{"compound": "beta-tungsten", "system": "Bi at infinite dilution", "method": "r²SCAN", "remark": "it replaces W", "heat of solution from its element [eV]": 3.73, "change of volume [Å³ per solute atom]": 5.7, "strongest binding with a neighbouring vacancy [eV]": 1.24}
{"compound": "lutetium stannate", "space_group": "Fd-3m", "system": "substitutional Cl on the O site, 8a site (0.12, 0.12, 0.12), most favorable growth conditions for the defect", "method": "r2SCAN with HSE06 band edges", "remark": "further charges may be stable", "formation energy with Fermi level at valence band top (charge +1) [eV]": 0.15, "formation energy with Fermi level at valence band top (charge -1) [eV]": 8.54}
{"compound": "monoclinic HfO2", "space_group": "P21/c", "system": "In on Hf's site next to La on Hf's site", "method": "PBE0", "metastable transition level above valence band (-1/-2) [eV]": 1.68}
{"compound": "K2VO2F3(100)", "space_group": "Pnma", "system": "top layer a half-occupied layer of F, then KF", "method": "r²SCAN", "filled surface states above valence top [eV]": 0.25, "empty surface states below conduction bottom [eV]": 0.13, "tensile surface stress averaged over directions [N/m]": 0.0}
{"compound": "platinum dibismuthide(100)", "space_group": "Pbca", "system": "top layer Bi, then Bi and 2 Pt", "method": "r2SCAN+rVV10", "work function [eV]": 4.33}
{"compound": "cinnabar-type mercury selenide", "space_group": "P3_221", "system": "Hg interstitial", "method": "r2SCAN+rVV10 with HSE06 band edges", "remark": "further charges may be stable", "transition level above valence band (+2/+1) [eV]": 1.36, "transition level below conduction band (+2/+1) [eV]": 0.06, "transition level above valence band (+1/0) [eV]": 1.37, "transition level below conduction band (+1/0) [eV]": 0.05}
{"compound": "BaZrO3", "space_group": "I4/mcm", "system": "Ba and Zr on each other's sites, charge: 0", "method": "r²SCAN", "energy to exchange two nearby atoms [eV]": 6.19}
{"compound": "Li2SnSe3(11-1)", "space_group": "Cc", "system": "top layer 2 Se, then 2 Li and, on the other side, top layer Sn, then Li", "method": "r2SCAN+rVV10", "mean surface energy [J/m²]": 0.49, "filled surface states above valence top [eV]": 0.39, "mean tensile surface stress averaged over directions [N/m]": 0.4}
{"compound": "chalcopyrite GaAlN2", "system": "vacancy on the N sublattice", "method": "HSE06", "transition level above valence band (+3/+2) [eV]": 0.53, "transition level below conduction band (+3/+2) [eV]": 3.70, "transition level above valence band (+2/+1) [eV]": 0.64, "transition level below conduction band (+2/+1) [eV]": 3.59, "transition level above valence band (+1/0) [eV]": 3.54, "transition level below conduction band (+1/0) [eV]": 0.69}
{"compound": "cesium scandium molybdate", "space_group": "P-3m1", "system": "substitutional F on the O site, 2d position, fractional coordinates 1/3, 2/3, 0.06", "method": "r2SCAN with HSE06 band edges", "remark": "further charges may be stable", "emission width at 300 K (hole capture at charge 0) [eV]": 0.80}
{"compound": "SrSc2O4", "space_group": "Pnma", "system": "Sc on Sr's site, in the growth that favours it most", "method": "r2SCAN with HSE06 band edges", "remark": "further charges may be stable", "formation energy with Fermi level in mid gap [eV]": -0.38}
{"compound": "(H3O)LiSO4", "space_group": "Pna21", "system": "H vacancy, site 4a at 0.01 0.18 0.48, in the growth that favours it most", "method": "r2SCAN with HSE06 band edges", "remark": "further charges may be stable", "formation energy with Fermi level in mid gap [eV]": -0.60}